First-principles data

GGA-PBEsol predicts that PtTiZr₂Si₄ (Pm) (remark: doubtful: the average over energy may be far from the value at the Fermi level itself, and can even change the other way) has a mean density of states in a window of roughly ±0.2 eV centred on EF of 0.428 states/eV per atom.
GAM gives Ta₂HfCN₂ (Immm) a mean density of states in a window of roughly ±0.2 eV centred on EF of 0.284 states/eV per atom.
HSE predicts that RuTa₃N₄ (P3̄m1) (keeping the Mo₃RuN₄ lattice) has a mean density of states in a window of roughly ±0.2 eV centred on EF of 0.468 states/eV per atom.
rSCAN predicts that LaSc (P6̄m2) has a mean density of states in a window of roughly ±0.2 eV centred on EF of 1.879 states/eV per atom and a mean Fermi speed of 2.466 10⁵ m/s.